RPBE predicts that hexagonal KHgSb (P6₃/mmc) has a calculated gap between the highest occupied and lowest unoccupied levels of 0.000 eV.
MS2 predicts that Ga_Cd in tetragonal KCdSb (P4/nmm) (1-in-8 replacement) has a calculated gap between the highest occupied and lowest unoccupied levels of 0.000 eV.
GGA-PBEsol gives Ga substituting for Pb in galena (PbS) (Fm-3m) (1 in 16) a calculated gap between the highest occupied and lowest unoccupied levels of 0.000 eV.
RPBE predicts that a neutral O vacancy (2-fold site) in beta-Mn2V2O7 (C2/m) (33-atom cell) (remark: not the ground state) has a calculated gap between the highest occupied and lowest unoccupied levels of 0.000 eV.
vdW-DF predicts that CuInSSe (R3m) has a calculated gap between the highest occupied and lowest unoccupied levels of 0.000 eV.
PBE+D3(BJ) predicts that Pb substituting for In in InGaSe2 (P-6m2) (1 in 8) (remark: doubtful: the moment doesn't fit the electron count, so bands are partly filled on this k-mesh) has a calculated gap between the highest occupied and lowest unoccupied levels of 0.000 eV.
GGA-PBEsol gives neutral V_Sn in stannite-type Cu₂ZnSnS₄ (32-atom supercell) a calculated gap between the highest occupied and lowest unoccupied levels of 0.000 eV.
GGA-PBE gives Se substituting for N (next to 2 In and 4 Sc) in ScInN2 (P4/mmm) (1 in 16) a calculated gap between the highest occupied and lowest unoccupied levels of 0.000 eV.
LDA predicts that I substituting for Te (site 6 of 7) in W4SeTe7 (Cm) (1 in 14) has a calculated gap between the highest occupied and lowest unoccupied levels of 0.000 eV.
PBE+D2 gives P substituting for O (2-fold site) in Al2O3 (Pnnm) (16.7% P) a calculated gap between the highest occupied and lowest unoccupied levels of 0.000 eV.
vdW-DF-cx predicts that neutral Ga_Sb (site 3 of 3) in monoclinic In₄GaAs₂Sb₃ (Cm) (30-atom supercell) has a calculated gap between the highest occupied and lowest unoccupied levels of 0.000 eV.
GGA-PBEsol gives tetragonal SnGeSi₁₄ (P4̄2m) a calculated gap between the highest occupied and lowest unoccupied levels of 0.200 eV and a calculated widest gap in the density of states around EF of 0.207 eV.
LDA predicts that neutral Ga_Sb in monoclinic In₂GaAs₂Sb (Cm) (30-atom supercell) has a calculated gap between the highest occupied and lowest unoccupied levels of 0.000 eV.
PBE+D3(BJ) predicts that Pb_In in trigonal InGa₃Se₃S (P3m1) (1-in-4 replacement) (remark: doubtful: the moment doesn't fit the electron count, so bands are partly filled on this k-mesh) has a calculated gap between the highest occupied and lowest unoccupied levels of 0.000 eV.
mBJ gives neutral Fᵢ in monoclinic Si₅GeN₈ (Pm) (28-atom supercell) a calculated gap between the highest occupied and lowest unoccupied levels of 0.000 eV.
r²SCAN predicts that TaNbP2 (Imm2) has a calculated gap between the highest occupied and lowest unoccupied levels of 0.000 eV.
HSE06 predicts that O_F in trigonal Li₃FeF₆ (P3̄1m) (16.7% O substitution) has a calculated gap between the highest occupied and lowest unoccupied levels of 3.382 eV, a cell spin magnetic moment of 4 μB and a largest single-site spin moment (m_max) of 3.368 μB.
GGA-PBE gives Si_Sb (site 3 of 4) in a sheet of SnGeSb₄Se₈ (25% Si substitution) a calculated gap between the highest occupied and lowest unoccupied levels of 0.000 eV.
rSCAN gives Bi_Sn (site 1 of 2) in orthorhombic HfSn₃O₈ (Cmmm) (1-in-6 replacement) a calculated gap between the highest occupied and lowest unoccupied levels of 0.000 eV.
HSE03 predicts that N substituting for O (site 1 of 3) in Na5MnO4 (Pmn21) (12.5% N) has a calculated gap between the highest occupied and lowest unoccupied levels of 1.625 eV, a cell spin magnetic moment of 7 μB and a largest single-site spin moment (m_max) of 3.628 μB.
AM05 predicts that Pt_Cu (4-fold site) in rhombohedral Cu₄SnAs₁₀ (R3m) (1-in-8 replacement) has a calculated gap between the highest occupied and lowest unoccupied levels of 0.000 eV.
HSEsol predicts that As_Se (site 3 of 3) in trigonal W₂Se₃Te (P3m1) (16.7% As substitution) has a calculated gap between the highest occupied and lowest unoccupied levels of 0.000 eV.
LDA gives Zn_In (site 2 of 4) in trigonal In₄Ga₄SSe₇ (P3m1) (25% Zn substitution) a calculated gap between the highest occupied and lowest unoccupied levels of 0.000 eV and a calculated widest gap in the density of states around EF of 0.216 eV.
LDA predicts that neutral V_Sn in rhombohedral Si₂CSn (R3m) (28-atom supercell) (remark: doubtful: the moment doesn't fit the electron count, so bands are partly filled on this k-mesh) has a calculated gap between the highest occupied and lowest unoccupied levels of 0.000 eV.
LDA predicts that monoclinic Ge₂SiC₃ (Cm) has a calculated gap between the highest occupied and lowest unoccupied levels of 0.160 eV.
B3LYP+D3(BJ)-ATM predicts that a vanadium-for-Ti substitution (site 1 of 2) in orthorhombic HfZrTi₂O₈ (Cmm2) (12.5% V substitution) has a calculated gap between the highest occupied and lowest unoccupied levels of 3.190 eV, a cell spin magnetic moment of 1 μB and a largest single-site spin moment (m_max) of 0.805 μB.
LDA predicts that Cd_In (next to 1 As, 2 P and 1 Sb) in monoclinic In₆P₄SbAs (P2) (1-in-12 replacement) has a calculated gap between the highest occupied and lowest unoccupied levels of 0.000 eV.
PBE0 gives Sc substituting for W in WMoS4 (P-6m2) (1 in 4) (remark: doubtful: the moment doesn't fit the electron count, so bands are partly filled on this k-mesh) a calculated gap between the highest occupied and lowest unoccupied levels of 0.000 eV, a cell spin magnetic moment of 2 μB and a largest single-site spin moment (m_max) of 0.291 μB.
PBE0 predicts that C_N (site 5 of 6) in trigonal GaAlN₂ (P3m1) (16.7% C substitution) has a calculated gap between the highest occupied and lowest unoccupied levels of 0.000 eV.
GGA-PBEsol predicts that Al_Sn in rhombohedral SnSi₃ (R3m) (1-in-7 replacement) has a calculated gap between the highest occupied and lowest unoccupied levels of 0.000 eV.
PBEsol+D3(BJ) gives defect chalcopyrite Hg₂SnSe₄ a calculated gap between the highest occupied and lowest unoccupied levels of 0.155 eV.
rev-vdW-DF2 gives a neutral Ge interstitial in Sn3GeS4Se4 (P-3m1) (36-atom cell) a calculated gap between the highest occupied and lowest unoccupied levels of 0.000 eV.